Q: What does r2SCAN give for LuGaGe2 (P4/mmm)?
A: The G-modulus is 32 GPa and the modulus of elasticity is 86 GPa.

Q: What does r2SCAN give for Bi5In2O12 (C2/m)?
A: The G-modulus is 35 GPa and the modulus of elasticity is 95 GPa.

Task: estimate the r2SCAN result for Sr2PdTl3 (Cm).
Answer: G-modulus 18 GPa and modulus of elasticity 47 GPa

Task: estimate the PBEsol result for Ag7Ga5 (C2/m).
Answer: G-modulus 20 GPa and modulus of elasticity 57 GPa

Q: What does r2SCAN give for Li2BeGeO4 (I-4)?
A: The G-modulus is 65 GPa and the modulus of elasticity is 162 GPa.

Task: estimate the LDA result for trinickel boride (Pnma).
Answer: G-modulus 94 GPa and modulus of elasticity 253 GPa

Task: estimate the r2SCAN result for MgSnAsP (Cc).
Answer: G-modulus 27 GPa and modulus of elasticity 71 GPa

Q: What does r2SCAN give for KYGeS4 (P21)?
A: The G-modulus is 16 GPa and the modulus of elasticity is 39 GPa.

Task: estimate the r2SCAN result for Sc8Ti9InB36 (R-3m).
Answer: G-modulus 225 GPa and modulus of elasticity 503 GPa

Q: What does r2SCAN give for Pd3Sn4 (C2/m)?
A: The G-modulus is 36 GPa and the modulus of elasticity is 97 GPa.

Task: estimate the r2SCAN result for BiAuO2 (C2/c).
Answer: G-modulus 17 GPa and modulus of elasticity 45 GPa

Task: estimate the r2SCAN result for LiNbO3-type FeScO3.
Answer: G-modulus 82 GPa and modulus of elasticity 214 GPa

Task: estimate the r2SCAN result for Zr2CN (P4/mmm).
Answer: G-modulus 184 GPa and modulus of elasticity 443 GPa

Task: estimate the r²SCAN+rVV10 result for Y5Pd2Te2 (Cmce).
Answer: G-modulus 23 GPa and modulus of elasticity 63 GPa

Q: What does r2SCAN give for LiNi9O10 (P-1)?
A: The G-modulus is 99 GPa and the modulus of elasticity is 255 GPa.

Task: estimate the r2SCAN result for ordered UGe1.5Si1.5 (Pmmm).
Answer: G-modulus 75 GPa and modulus of elasticity 181 GPa

Task: estimate the r2SCAN result for calcium-ferrite-type CaGa2O4 (Pnma).
Answer: G-modulus 103 GPa and modulus of elasticity 261 GPa

Q: What does r2SCAN give for Na3SrMnN3 (P-31m)?
A: The G-modulus is 14 GPa and the modulus of elasticity is 37 GPa.

Task: estimate the r²SCAN+rVV10 result for Ca4Bi2O (I4/mmm).
Answer: G-modulus 35 GPa and modulus of elasticity 85 GPa

Task: estimate the r²SCAN+rVV10 result for sodium sulfhydrate (P21/m).
Answer: G-modulus 12 GPa and modulus of elasticity 32 GPa

Task: estimate the r2SCAN result for ordered BaHf0.5Ti0.5O3 (P4mm).
Answer: G-modulus 101 GPa and modulus of elasticity 249 GPa

Q: What does r2SCAN give for BiScTe3 (R3m)?
A: The G-modulus is 16 GPa and the modulus of elasticity is 39 GPa.

Q: What does r2SCAN give for Nb2Ni7 (C2/m)?
A: The G-modulus is 92 GPa and the modulus of elasticity is 243 GPa.

Q: What does r²SCAN+rVV10 give for Ho2NiSb4 (P-4m2)?
A: The G-modulus is 40 GPa and the modulus of elasticity is 103 GPa.

Task: estimate the r²SCAN+rVV10 result for ordered ZnSnSb1.5As0.5 (C2).
Answer: G-modulus 29 GPa and modulus of elasticity 73 GPa

Q: What does r2SCAN give for TaFeSi2 (Pbam)?
A: The G-modulus is 134 GPa and the modulus of elasticity is 327 GPa.

Task: estimate the r²SCAN+rVV10 result for zirconium silicon telluride (P4/nmm).
Answer: G-modulus 44 GPa and modulus of elasticity 103 GPa

Q: What does r2SCAN give for CeNiB4 (I4/mmm)?
A: The G-modulus is 156 GPa and the modulus of elasticity is 370 GPa.

Q: What does r²SCAN+D4 give for Ge2S (Cmcm)?
A: The G-modulus is 26 GPa and the modulus of elasticity is 62 GPa.

Task: estimate the r²SCAN+rVV10 result for PdSe (R-3m).
Answer: G-modulus 18 GPa and modulus of elasticity 51 GPa

Q: What does r2SCAN give for La3Mg4Sn4 (Immm)?
A: The G-modulus is 27 GPa and the modulus of elasticity is 69 GPa.

Task: estimate the r2SCAN result for WCr2 (I4/mmm).
Answer: G-modulus 121 GPa and modulus of elasticity 298 GPa